DFT results

crystal, space group, system, method, remark, result
a-HfO2 (6.7 OH/nm²), -, "reaction O-H* + HfCp2Me2 → O-Hf(C5H5)2Me* + CH4 (HfCp2Me2 = bis(cyclopentadienyl)dimethylhafnium), A = 1.19 nm², P = 10 Pa", transition-state theory on rev-vdW-DF2//r²SCAN+rVV10, not checked against measurements; one patch of a glass that a learned potential made, Arrhenius activation energy for product desorption into the gas phase at 250 °C 0.16 eV; log10 of the first-order rate constant for desorption of the gaseous product in s⁻¹ at 250 °C 11.4
the reaction cyclo[CH2CH2CH2CH2CH2]* → cyclo[CH2CH2CH2CH2CH]* + H* on Ir(111), -, -, harmonic transition-state theory on optB88-vdW//rev-vdW-DF2, the same calculation in rev-vdW-DF2 missed its lab check on barriers, "log10 of the forward rate coefficient in s⁻¹ at 200 °C 6.3; log10 of the forward rate coefficient in s⁻¹ at 300 °C 7.5; log10 of the forward rate coefficient in s⁻¹ at 400 °C 8.4; log10 kb (s⁻¹ per site, unit coverages) at 300 °C 7.0; log10 of the reaction probability per gas-surface collision at 300 °C -2.6"
zinc-blende aluminum arsenide, No. 216, "Al vacancy, -3 charge state, 1 × 10²⁰ defects per cm³, at 300 K within the relaxation time approximation, excluding scattering by free carriers", PBEsol (partly with r²SCAN force constants) + T-matrix and Boltzmann transport, the same calculation in r2SCAN missed its lab check on dopants that give free carriers; the defect's scattering is probably a little low; the change in the bonds probably reaches beyond the atoms calculated; a lower structure may have been missed; this charge state may not be the stable one, phonon frequency at 50% cumulative lattice thermal conductivity 1.3 THz; MFP below which phonons contribute 50% of the lattice thermal conductivity 340 nm
near-interfacial Ge DB with three back bonds to Si in a stack of SiO2 on strain-relaxed (001) Si0.75Ge0.25, -, "0.5 Å into the Si0.75Ge0.25 from interface 2, total charge 0, reaction: Ge• + H2 → Ge-H + H", r²SCAN+rVV10, one path at one site in one model; a doubtful saddle; no saddle lies above both ends; the same calculation in HSE06 missed its lab check, barrier for the forward reaction 1.41 eV
gaseous InHBr2, -, -, PBE0-D3(BJ), -, molecular dipole 2.12 D; HOMO level -8.34 eV; calculated HOMO–LUMO gap 6.31 eV; ZPE correction to the electronic energy 19.7 kJ mol⁻¹; absolute entropy at 298 K (standard state) 333 J/(mol K); wavenumber of the strongest IR-active mode in the harmonic approximation 1884 cm⁻¹
neutral Ti atom interacting with a neutral Ag atom in vacuum, -, "lowest electronic state found, unrestricted calculation", scalar-relativistic r²SCAN, -, net number of unpaired electrons at 2 Å 3; net number of unpaired electrons at 2.2 Å 3; net number of unpaired electrons at 2.4 Å 3
dissociative ionization of gaseous ReI by electron impact to form Re⁺ + I + 2 e⁻, -, -, r²SCAN-D4//ωB97X-D3(BJ), "not checked against measurements; includes a large, rough spin-orbit shift; a ground state's spin is unsure", "Eth (thermochemical, 0 K) 9.89 eV"
a-SiO2 (4.1 OH/nm²), -, "reaction [C6H4N3]* + Ru(EtCp)2 → EtCp* + [C6H4N3]Ru(EtCp) (Ru(EtCp)2 = bis(ethylcyclopentadienyl)ruthenium) at a full inhibitor layer of benzotriazole (bound by benzotriazole + OH* → C6H4N3* + H2O; 2.1 per nm²), less one molecule per cell,, A = 1.45 nm², P = 10 Pa", transition-state theory on ωB97M-V//r²SCAN+rVV10, "not checked against measurements; from a constrained structure, not a true saddle; one patch of a glass that a learned potential made; the reference layer relaxed to a lower form; the separated products may be too high; the slab has a lower form; with estimated vibrations", "log10 of the net rate per site in s⁻¹ at 150 °C, ignoring competing reactions -29.9; log10 of the net rate per site in s⁻¹ at 250 °C, ignoring competing reactions -23.6; log10 of the net rate per site in s⁻¹ at 350 °C, ignoring competing reactions -19.3"
neutral Ni atom interacting with a second neutral Ni atom in vacuum, -, "lowest electronic state found, unrestricted calculation", scalar-relativistic r²SCAN, "spin-contaminated, so the true ground state's may differ", net number of unpaired electrons at 0.3 Å 0.00; net number of unpaired electrons at 0.35 Å 0.00
amorphous In-Ga-Zn oxide (In:Ga:Zn = 1:1:4), -, "Zn atom (bonded to 4 O; 2.48 Å from the defect) at an O vacancy (charge 0; the missing O was bonded to 1 In, 1 Ga and 1 Zn; nearest metals Ga at 1.4 Å, In at 1.8 Å, Zn at 2.5 Å, In at 3.5 Å and In at 3.5 Å)", LAK on r²SCAN geometries, such values missed their lab check; a learned potential made the glass, ⁶⁷Zn quadrupole coupling constant (C_Q) 19.8 MHz
wurtzite GaN doped with 8.33% Y on the cation sites, -, "(0001) film, +2% biaxial strain, one Ga44Y4N48 SQS", DFT (PBEsol), not checked against measurements, cell parameter a 3.300 angstrom; c-axis lattice constant 5.151 angstrom
splitting of surface-bound HCOOH into surface-bound HCOO and one H adatom on Ru(0001) with C6H5C2H5 preadsorbed at an areal density of 1.3 nm⁻², -, "1.59 nm² cell, PhEt: ethylbenzene", optB88-vdW//rev-vdW-DF2, not checked against measurements, "energy change of the surface reaction, each species adsorbed on its own -1.23 eV"
diamond cubic silicon, -, "(B_Si–Cr_i) defect complex, charge 0, spin 5/2, about C3v symmetry, nucleus: Si with 4 Si at 2.35 to 2.36 Å, 4.61 Å from the atom with the most spin, mean of 3 alike", HSE06 hybrid DFT, the isotropic part lacks core polarization, ²⁹Si principal hyperfine coupling constant (smallest in magnitude) -2.80 MHz; ²⁹Si principal hyperfine coupling constant (intermediate in magnitude) -2.96 MHz; largest-magnitude principal component of A(²⁹Si) -3.53 MHz
β-silicon nitride, -, "Zn_Si, overall spin moment 1 μB when the defect charge is -1, 0 μB when it is -2", HISS, such values missed their lab check, "photon energy of vertical emission on electron capture at charge -1, if radiative 3.64 eV; vertical absorption energy for exciting an electron from the defect at charge -2 to the conduction band 5.56 eV; vertical emission energy for recombination of a valence band hole with the defect in charge state -2 1.06 eV; vertical photoionization energy for hole emission from charge state -1 2.99 eV"
gaseous RhOF2, -, name: difluorooxorhodium, ωB97M-V//ωB97X-D3(BJ), not checked against measurements; the double hybrid and the other functionals disagree, VDE (anion) 4.06 eV
BaRu3Sn6, No. 63, "DFT-r2SCAN optimised structure, c0 < a0 < b0", r²SCAN with spin–orbit coupling + Boltzmann transport with a constant mean free path, the same calculation in r2SCAN missed its lab check; so anisotropic that a polycrystal's value can lie far from the mean, "ordinary Hall effect (OHE) coefficient in a weak a-axis magnetic field at 295 K (negative for electrons) -5.98 ×10⁻¹⁰ m³/C; ordinary Hall coefficient R0 at 295 K in a weak field parallel to b (negative for electron-like carriers) 6.26 ×10⁻¹⁰ m³/C; low-field ordinary Hall coeff. (295 K, B ∥ c, n-type negative) 18.4 ×10⁻¹⁰ m³/C; direction-averaged initial slope dρ_H/dB of the ordinary Hall resistivity at 295 K (negative if electron-like) 6.24 ×10⁻¹⁰ m³/C"
anatase titania, -, "Fe_Ti, energetically preferred configuration in each charge state", HSE06 hybrid DFT, not checked against measurements, V_rel (q = 0) -1.2 Å^3
gaseous TiMe3⁺, -, "singlet, cation of: trimethyltitanium", ωB97X-D3(BJ), -, Ti–C distance (center to ligand) 1.995 angstrom; C–Ti–C valence angle 104 °
indium gallium zinc oxide (ZnInGaO4), No. 160, "Mg_In, ordered structure, charge state +1, phonon-carrier scattering neglected, defect concentration 1×10²⁰ cm⁻³, directionally averaged", PBEsol (partly with r²SCAN force constants) + T-matrix and Boltzmann transport, "the same calculation in r2SCAN missed its lab check on dopants that give free carriers; the defect's scattering is probably a little low; the real, disordered material conducts heat much less well", phonon heat conductivity at a temperature of 200 K 26.4 W/(m K); phonon heat conductivity at a temperature of 400 K 12.9 W/(m K); phonon heat conductivity at a temperature of 600 K 8.57 W/(m K)
ionizing collision of an electron with a free PH2(OH) molecule producing PH(OH) + H⁺ + 2e, -, -, ωB97M-V//ωB97X-D3(BJ), not checked against measurements, "Eth (thermochemical, 0 K) 16.71 eV"
"In-Ga-Zn oxide (amorphous, 2:3:1 metal atomic ratio)", -, "Ga atom (bonded to 5 O; 2.81 Å from the defect) at interstitial H (charge -1; as a hydroxyl; nearest metals Zn at 2.5 Å, Ga at 2.5 Å, Ga at 2.6 Å, Ga at 2.8 Å and Ga at 3.2 Å)", r2SCAN meta-GGA, "such values missed their lab check; a learned potential made the glass; metals trap two of the electrons, and in HSE06 such forms are almost never as stable as charge +1", quadrupole interaction constant C_Q of the ⁷¹Ga nucleus -12.3 MHz; electric field gradient asymmetry parameter 0.53
cobalt aluminide (CoAl), No. 221, "C_i, in equilibrium with CH4 and H2 at 1 bar each, compound phases excluded", r2SCAN meta-GGA, "not checked against measurements; run without spin, though r2SCAN would give the crystal moments", log10 of the carbon solubility (atoms per host atom) at 100 °C -58.7; log10 of the carbon solubility (atoms per host atom) at 400 °C -30.2; log10 of the carbon solubility (atoms per host atom) at 800 °C -16.7
H⁺ release from aqueous [Cu(C2H3N3)(H2O)2]⁺ with elimination of H2O to form dissolved [Cu(C2H3N3)(OH)], -, "ligand, in any protonation state: 1,2,4-triazole", ωB97M-V/SMD//B3LYP-D4 with no outer waters and a literature proton hydration energy, this method missed its lab check; the method's mean absolute error on like measurements is 4.1 log units, pKa value at 25 °C 5.7; standard Gibbs energy of reaction (ΔrG°) at 25 °C 32.6 kJ mol⁻¹
nickel monosilicide (NiSi), No. 62, "freestanding NW (wire axis ∥ [100], D = 1.5 nm), Ni38Si38 per period, 76 atoms in total", r2SCAN meta-GGA, -, "g(EF), electronic density of states per atom at the Fermi level 0.214 states/(eV atom)"
L12 PdCu3, Pm-3m, -, RPBE, not checked against measurements, e-ph coupling constant 0.139; transport electron-phonon coupling constant λtr 0.136; logarithmically averaged phonon energy ħω_log 14.9 meV
dissociation of adsorbed Mo(C6H6)2 to adsorbed Mo(C6H6) and C6H6 on the Mo(110) surface with NH preadsorbed at a coverage of 4.6 nm⁻², -, simulation cell of 1.75 nm² in the surface plane, RPBE//rev-vdW-DF2, the clean surface's value is doubtful; the saddle is mainly another motion than the bond's breaking; it binds differently on the clean surface, "coverage-induced shift of the transition-state energy from its clean-surface value, both relative to the gas phase 1.86 eV"
3-layer stack of InSe in AbbA CaaC AccA stacking, -, "stacking written from the bottom layer up, anion sites capitalized", rev-vdW-DF2 with spin-orbit coupling, not checked against measurements, fraction of the CBM probability density in layer 2 from the bottom 35 %; fraction of the CBM probability density in layer 3 from the bottom 31 %
bare Cu(111), -, "reaction HfCpCl3 → HfCl3* + C5H5* (HfCpCl3 = trichloro(cyclopentadienyl)hafnium) at a full inhibitor layer of aniline (bound by aniline → C6H6N* + ½ H2; 5.4 per nm²), less one molecule per cell,, 1.48 nm² cell", optB88-vdW//r²SCAN+rVV10, not checked against measurements; the top may be a constrained point on the way into the layer, "TS energy relative to separated reactants 1.88 eV; energy barrier with respect to the adsorbed state 2.61 eV; ΔETS = ETS(with inhibitor) − ETS(without inhibitor), best site on each surface 1.70 eV"
single Cr atom on free-standing ML 1H-WSe2 with one empty Se column, -, -, rev-vdW-DF2 on r²SCAN+rVV10 geometries, the same calculation in r2SCAN+rVV10 missed its lab check, "binding energy at the most stable site, relative to the free atom (positive = bound) 2.35 eV; ΔE at the most stable site, relative to an adatom on the defect-free sheet -1.46 eV"
amorphous indium zinc oxide with an atomic In:Zn ratio of 1:3, -, nearest metal to an H on metal at interstitial H (charge -1), LAK on r²SCAN geometries, such values missed their lab check; a learned potential made the glass; some sites include a lasting rearrangement of the glass; most sites probably have a lower form, "absolute ⁶⁷Zn C_Q (mean of 15 sites where that metal is Zn) 16.0 MHz; min abs(C_Q) of ⁶⁷Zn over 15 sites where the atom is Zn 7.7 MHz; maximum magnitude of the ⁶⁷Zn quadrupolar coupling constant C_Q over 15 sites where that atom is Zn 23.2 MHz; site-to-site variation in the absolute ⁶⁷Zn quadrupole coupling constant C_Q (1σ, 15 zinc sites) 3.9 MHz; size of the quadrupole coupling C_Q of ⁶⁷Zn (mean over the 10 sites where it's bonded to 3 O and 1 H) 15.4 MHz; size of the quadrupole coupling C_Q of ⁶⁷Zn (mean over the 4 sites where it's bonded to 4 O and 1 H) 17.8 MHz"
wurtzite aluminum nitride, -, "H_i, charge state -1, free-carrier scattering neglected, defect concentration 1 × 10²⁰ cm⁻³, directionally averaged", r²SCAN + T-matrix and Boltzmann transport, this method missed its lab check on dopants that give free carriers; the defect's scattering is probably a little low, relative lowering of the 300 K lattice thermal conductivity 23 %; 1/κ_defective − 1/κ_pristine at 300 K 0.85 m K/kW
amorphous In-Ga oxide (In:Ga = 1:2), -, "O atom (bonded to 3 Ga at 1.85 to 1.94 Å), defect-free, quenched sample 1", HSE06 on r²SCAN geometries, such values missed their lab check; a learned potential made the glass, oxygen-17 quadrupolar coupling C_Q 6.64 MHz